Simulation summary

Q: What does DFT-PBEsol give for the (001) surface plane of In (space group I-43d) (7.3 Å film) (remark: doubtful)?
A: The D(E) averaged from about 0.2 eV below to about 0.2 eV above EF is 0.535 states/eV per atom.

Task: estimate the WC result for a (001) surface slab of GaAl2 (about 9 Å thick ({111} on the underlying cubic axes), with Sn for the outermost Al).
Answer: D(E) averaged from about 0.2 eV below to about 0.2 eV above EF 0.514 states/eV per atom

Q: What does PBEsol+D3(BJ) give for ordered Si1.5Ge0.5C (space group I-4m2)?
A: The D(E) averaged from about 0.2 eV below to about 0.2 eV above EF is 0.196 states/eV per atom.

Task: estimate the DFT-r2SCAN result for the (0001) surface plane of ordered Zr0.25Ti0.75 (space group P63/mmc) (9.4 Å film).
Answer: D(E) averaged from about 0.2 eV below to about 0.2 eV above EF 1.464 states/eV per atom

Task: estimate the DFT (LDA) result for fluorite-type CoSi2.
Answer: D(E) averaged from about 0.2 eV below to about 0.2 eV above EF 0.342 states/eV per atom and Fermi velocity averaged over the Fermi surface 7.482 10⁵ m/s

Task: estimate the PBE+D3(BJ) result for a nanosheet of TaSe2 (space group P63/mmc) (2 layers).
Answer: D(E) averaged from about 0.2 eV below to about 0.2 eV above EF 0.803 states/eV per atom

Q: What does DFT (LDA) give for a (11-20) surface slab of MgAl2 (about 7 Å thick ({110} on the underlying cubic axes)) (remark: doubtful)?
A: The D(E) averaged from about 0.2 eV below to about 0.2 eV above EF is 0.552 states/eV per atom.

Task: estimate the PBE+D3(BJ) result for a nanosheet of ordered PtS0.5Se1.5 (space group P2/m) (2 layers) (remark: doubtful).
Answer: D(E) averaged from about 0.2 eV below to about 0.2 eV above EF 0.143 states/eV per atom

Q: What does DFT-PBEsol give for RuNi (space group C2/m)?
A: The D(E) averaged from about 0.2 eV below to about 0.2 eV above EF is 1.119 states/eV per atom and the Fermi velocity averaged over the Fermi surface is 3.381 10⁵ m/s.

Q: What does DFT-PBEsol give for the (11-20) surface plane of RuCo3Ni2 (space group P3m1) (3.8 Å film)?
A: The D(E) averaged from about 0.2 eV below to about 0.2 eV above EF is 1.501 states/eV per atom, the near-EF spin polarization is -53.33 % and the max. atomic spin moment ms is 1.908 μB.

Q: What does vdW-DF-C09 give for the (001) surface of NbS2 (space group P42/mnm) (8.2 Å film)?
A: The D(E) averaged from about 0.2 eV below to about 0.2 eV above EF is 0.547 states/eV per atom.

Q: What does DFT-PBEsol give for the (010) surface plane of Ta3CN2 (space group Amm2) (13.7 Å film)?
A: The D(E) averaged from about 0.2 eV below to about 0.2 eV above EF is 0.377 states/eV per atom.

Q: What does DFT (LDA) give for the (100) surface plane of NiCu6 (space group C2/m) (8.3 Å film)?
A: The D(E) averaged from about 0.2 eV below to about 0.2 eV above EF is 0.426 states/eV per atom.

Q: What does DFT-r2SCAN give for LaNi2Si (space group R-3m)?
A: The D(E) averaged from about 0.2 eV below to about 0.2 eV above EF is 0.612 states/eV per atom and the Fermi velocity averaged over the Fermi surface is 4.564 10⁵ m/s.

Q: What does DFT-PBE give for the (11-20) surface of trigonal BaSi2 (space group P-3m1) (10.2 Å film)?
A: The D(E) averaged from about 0.2 eV below to about 0.2 eV above EF is 0.311 states/eV per atom.

Q: What does DFT-PBEsol give for TiGeSi (space group F222)?
A: The D(E) averaged from about 0.2 eV below to about 0.2 eV above EF is 0.365 states/eV per atom.